an interstitial H2 molecule in amorphous InGaZnO4 (cooled at 3 K/ps), mean over sites beside voids | r²SCAN (remark: a learned potential made the glass; not checked against measurements) | lowest activation energy E$_a$ for single-step conversion of H$_2$ to an M–H/OH pair at net charge 0 0.60 eV | lowest single-hop migration barrier of H$_2$ in charge state 0 0.83 eV